Calculated properties

| crystal | space group | theory | result |
|---|---|---|---|
| BaHfSb2O8 | C2/m | DFT (PBEsol) | Voigt–Reuss–Hill shear modulus 24.65 GPa; VRH Young's modulus 60.71 GPa; Poisson's ratio (Voigt–Reuss–Hill average) 0.232; speed of sound (longitudinal, polycrystalline) 3.545 km/s; shear sound speed (polycrystalline) 2.095 km/s |
| orthorhombic SrSc2O4 | Pnma, no. 62 | r2SCAN meta-GGA | formation energy from the elements -3.7 eV per atom |
| ScTi2Nb3Mo3Ga3 | Cmm2 | r2SCAN+SOC | formation energy from the elements -0.3 eV per atom |
| TaMnRu2 | P4/mmm | HSE06 hybrid DFT | V/N 15 A^3/atom |